Computed values

ordered Zr0.625Ti0.375N (Cmm2), V_Zr[0] (site 4 of 4), 32-atom supercell, referenced to the pure elements
functional: PET-OMAD-S (machine-learned potential)
formation enthalpy: 3.4 eV

Ta2Ge (I4/mcm), N_i[0], Ta-rich case, periodic cell with 24 atoms
functional: PET-OMat-S (machine-learned potential)
formation enthalpy: -0.7 eV

TaPt2 (Immm), H_i[0], Ta-rich case, periodic cell with 27 atoms
functional: AM05
remark: doubtful: it includes the strain energy of another functional's geometry
formation enthalpy: 0.4 eV

Zr2Rh2In (P4/mbm), Rh_In[0], 30-atom supercell, referenced to the pure elements
functional: BEEF-vdW
remark: doubtful: it includes the strain energy of another functional's geometry
formation enthalpy: 0.0 eV

RbCuC2 (P42/mmc), V_C[0], 32-atom supercell, referenced to the pure elements
functional: AM05
remark: doubtful: it includes the strain energy of another functional's geometry
formation enthalpy: 3.6 eV

Sc3RuGa2Al3 (P31m), Ru_i[0], 27-atom supercell, referenced to the pure elements
functional: PET-MAD-S 1.6 (machine-learned potential)
formation enthalpy: 2.1 eV

Cu2HfAs2 (P-3m1), Cu_Hf[0], 30-atom supercell, referenced to the pure elements
functional: PET-OMAD-S (machine-learned potential)
formation enthalpy: 2.8 eV

Hf3MoC2Si2 (P3m1), V_C[0] (next to 3 Hf and 3 Mo), 32-atom supercell, referenced to the pure elements
functional: DFT-HSE06
remark: doubtful: it includes the strain energy of another functional's geometry
formation enthalpy: 1.9 eV

CsNa2Bi (P-3m1), V_Na[0] (6-fold site), 32-atom supercell, referenced to the pure elements
functional: r2SCAN+SOC
remark: doubtful: it includes the strain energy of another functional's geometry
formation enthalpy: 1.1 eV

FeCoNi4 (Pmm2), H_i[0], 36-atom supercell, referenced to the pure elements
functional: DFT-r2SCAN
formation enthalpy: 0.3 eV

TiNi5Si (P4/mmm), V_Ni[0] (11-fold site), 28-atom supercell, referenced to the pure elements
functional: DFT-r2SCAN
formation enthalpy: 1.8 eV

WSn3S5Se3 (Cm), W_Sn[0] (next to 5 S and 1 Se), 24-atom supercell, referenced to the pure elements
functional: DFT-r2SCAN
formation enthalpy: -0.6 eV

TaWSe2Te2 (P3m1), V_Te[0] (site 3 of 4), 36-atom supercell, referenced to the pure elements
functional: r2SCAN+rVV10
formation enthalpy: 2.8 eV

ordered Sn0.5Ge0.25Si0.25 (I-42d), V_Ge[0], 32-atom supercell, referenced to the pure elements
functional: DFT-HSE06
remark: doubtful: it includes the strain energy of another functional's geometry
formation enthalpy: 2.3 eV

V8GaC4 (P-1), v_C[0] (site 1 of 2), 26-atom supercell, referenced to the pure elements
functional: MACE-MPA-0 (machine-learned potential)
formation enthalpy: 2.1 eV

HMnCl3 (P-1), V_Cl[0] (site 1 of 3), 30-atom supercell, referenced to the pure elements
functional: r2SCAN+rVV10
remark: not the ground state
formation enthalpy: 2.7 eV